Simulation summary

Crystal, System, Theory, Remark, Result
"(100)-oriented Si0.5Ge0.5 with every surface dimer passivated as Si–OH and Ge–H, on alternate sides of the dimer row", "etch step (*Ge)(*GeH)(*Si)Si(OH) + H2O(g) → (*GeH)(*Si)Si(OH)2 + *GeH (H2O breaking the Si-Ge back bond), reactant geometry at Si: r(Si–O) = 1.66, r(Si–Si) = 2.36, r(Si–Ge) = 2.39 and 2.47 Å, scissile bond 2.39 Å, A_cell = 1.22 nm²", transition-state theory on rev-vdW-DF2//r²SCAN+rVV10, r2SCAN+rVV10 missed its lab check on barriers; one random arrangement of the alloy, "log10 of the rate of crossing the barrier in s⁻¹ (from the gas at 1 Torr, per free site, 25 °C) -13.0; log10 of the rate of crossing the barrier in s⁻¹ (from the gas at 1 Torr, per free site, 250 °C) -6.9; log10 of the rate of crossing the barrier in s⁻¹ (from the gas at 1 Torr, per free site, 600 °C) -3.6; log10 of the rate constant of crossing the barrier in s⁻¹ (from the adsorbed state, 25 °C) -12.2; log10 of the rate constant of crossing the barrier in s⁻¹ (from the adsorbed state, 250 °C) -1.9; log10 of the rate constant of crossing the barrier in s⁻¹ (from the adsorbed state, 600 °C) 3.6"
elementary step CH3C(CH2)CC(CH2)CH3* + * → CH3C(CH)CC(CH2)CH3* + H* on Ru(10-11), -, r²SCAN+rVV10//rev-vdW-DF2, not checked against measurements, reaction energy (each species adsorbed separately) -0.66 eV
gas-phase silylation reaction InCl3 + SiHCl3 → In(SiCl3)Cl2 + HCl, -, CCSD(T)//ωB97X-D3(BJ), not checked against measurements, reaction enthalpy at 298 K 70.3 kJ/mol
a-Si3N4 slab terminated by NH2 (4.3 nm⁻²) and NH (4.3 nm⁻²), "reaction N-H* + Ru(EtCp)2 → N-Ru(EtCp)* + EtCpH (Ru(EtCp)2 = bis(ethylcyclopentadienyl)ruthenium) at a full inhibitor layer of benzoic acid (bound by PhCOOH + NH2* → C7H5O2* + NH3; 4.3 per nm²), less one molecule per cell,, supercell area 1.16 nm², p_gas = 10 Pa", transition-state theory on ωB97M-V//r²SCAN+rVV10, "not checked against measurements; from a constrained structure, not a true saddle; its edge-sharing tetrahedra may be unusually reactive; one patch of a glass that a learned potential made; the final products' energy is unknown; the slab has a lower form; with estimated vibrations", "log10 of the net rate per site in s⁻¹, ignoring competing reactions (150 °C) -57.0; log10 of the net rate per site in s⁻¹, ignoring competing reactions (250 °C) -46.4; log10 of the net rate per site in s⁻¹, ignoring competing reactions (350 °C) -39.1"